Relaxed structures from a DFT study of the gas-phase protolysis SiF4 + CH3C(O)OH → SiF3OC(CH3)(O) + HF

They can include metastable forms and fragments. Learned potentials proposed many of the starting structures.

The products' complex (2 C, 4 F, 4 H, 2 O and 1 Si atoms, singlet), relaxed in ωB97X-D3(BJ):
13
pbc="F F F"
F -2.63 -2.167 0.291
Si 2.304 0.069 -0.44
F 2.711 -0.946 0.682
F 2.245 -0.646 -1.834
F 3.374 1.215 -0.501
C -1.451 0.966 0.385
H -1.25 1.526 1.31
H -2.343 0.338 0.5
H -1.598 1.701 -0.421
C -0.262 0.118 0.059
O 0.882 0.827 -0.086
O -0.251 -1.087 -0.078
H -1.73 -1.913 0.134
